Q: What does MS0 give for dibromogermane (GeH$_{2}$Br$_{2}$) in C2/m, monoclinic?
A: The m$_{e}$* is 0.44 m₀.

Task: estimate the GGA-PBEsol result for Rb$_{2}$KAu$_{3}$Sb$_{2}$ in R$\bar{3}$m, rhombohedral.
Answer: m$_{e}$* 0.28 m₀